First-principles data

With DFT-PBEsol, we obtain for SrCaZnN₂ in Cmcm (remark: doubtful) a directionally averaged hole effective mass (harmonic mean) of 0.788 m0. Calculations on Hf₃SiN₄ in Pm3̄m with DFT (LDA) yield a mean density of states in a window of roughly ±0.2 eV centred on E_F of 0.286 states/eV per atom.